According to r²SCAN, rock-salt AlP [Fm-3m] has a ΔH_f of -0.38 eV per atom. Experiment gives AlP (cubic, F-43m) a formation enthalpy of -164.4 kJ/mol, or -0.8519 eV/atom (298 K).
At the GGA-PBE level, CsSbSe2 [P2/c] shows a ΔH_f of -0.71 eV per atom.
According to rev-vdW-DF2, B2NP [P-6m2] has a ΔH_f of 0.11 eV per atom.
According to optB86b-vdW, ordered MoSe1.25Te0.75 [P3m1] (remark: doubtful: it includes the strain energy of another functional's geometry) has a ΔH_f of -0.49 eV per atom.
According to rev-vdW-DF2, Ti2SiGe [P-6m2] (remark: doubtful: it includes the strain energy of another functional's geometry) has a ΔH_f of -0.40 eV per atom.
At the SevenNet-l3i5 (machine-learned potential) level, Co4Fe9Mn3 [Pmmm] shows a ΔH_f of -0.03 eV per atom.
At the r²SCAN level, Mn2CdTe3 [P3m1] (remark: doubtful: it includes the strain energy of another functional's geometry) shows a ΔH_f of -0.49 eV per atom.
At the PET-MAD-S 1.6 (machine-learned potential) level, K4ClBr3 [Cmmm] shows a ΔH_f of -2.08 eV per atom.
According to PET-MAD-S 1.6 (machine-learned potential), OsPSb [Pmn21] has a ΔH_f of -0.28 eV per atom.
At the PBEsol+D3 level, ordered Mg0.4Cd0.2Zn0.4O [R3m] (R3m site ordering, fraction of unlike pairs = 10%) (remark: doubtful: it includes the strain energy of another functional's geometry) shows a ΔH_f of -1.89 eV per atom.
At the GGA-PBE level, 4H-ZnS [P63mc] (initial space group P63mc) (remark: doubtful: it includes the strain energy of another functional's geometry) shows a ΔH_f of -0.79 eV per atom. In the lab, ZnS (phase not stated) shows a formation enthalpy of -206 kJ/mol (298 K).
According to PBE+D3(BJ), Mo2S3Te [P3m1] has a ΔH_f of -0.79 eV per atom.
According to GGA-PBE, SrSbP [P4/nmm] has a ΔH_f of -0.69 eV per atom.
According to PET-OMAD-S (machine-learned potential), MoTa5N6 [Pmm2] has a ΔH_f of -1.23 eV per atom.
At the PBE+D3(BJ) level, WTi2ReS8 [P3m1] shows a ΔH_f of -0.98 eV per atom.
According to DFT-LDA, HfZr3Se8 [P-42m] (remark: doubtful: it includes the strain energy of another functional's geometry) has a ΔH_f of -1.09 eV per atom.
At the GGA-PBEsol level, Pd2NaO3 [R-3m] shows a ΔH_f of -0.84 eV per atom.
At the AM05 level, TaTi2N3 [Immm] shows a ΔH_f of -1.83 eV per atom.
At the MACE-MPA-0 (machine-learned potential) level, LaCoAl4 [Pmma] shows a ΔH_f of -0.53 eV per atom.
At the r²SCAN level, NaLuSSe [I41md] shows a ΔH_f of -1.97 eV per atom.
According to GGA-PBEsol, ordered Sn0.25Ge0.25Si0.5O2 [Pmmm] has a ΔH_f of -2.09 eV per atom.
At the r²SCAN level, defect chalcopyrite In2ZnTe4 shows a ΔH_f of -0.50 eV per atom.
According to PBE+D3(BJ), MoTiS4 [Pm] has a ΔH_f of -1.09 eV per atom.
According to r²SCAN, CrFeNi2 [P4mm] (remark: doubtful) has a ΔH_f of 0.13 eV per atom.
According to DFT-LDA, Sn2Ag3Ni3 [R3m] has a ΔH_f of 0.12 eV per atom.
At the GGA-PBE level, Ni3Li2C2 [Pbam] shows a ΔH_f of 0.18 eV per atom.
According to GGA-PBEsol, PtPbSeTe [P4/mmm] has a ΔH_f of -0.08 eV per atom.
According to DFT-LDA, ThCo2H2 [P6/mmm] has a ΔH_f of -0.40 eV per atom.
At the GGA-PBE level, TiNbC2 [P4/mmm] shows a ΔH_f of -0.79 eV per atom.
At the SCAN level, MAB phase AlMo2B2 (remark: doubtful: it includes the strain energy of another functional's geometry) shows a ΔH_f of -0.45 eV per atom.
At the MACE-MPA-0 (machine-learned potential) level, Ba2SrZr3O9 [P4/mmm] shows a ΔH_f of -3.37 eV per atom.
At the GGA-PBE level, TaZrCN [P4/mmm] shows a ΔH_f of -1.03 eV per atom.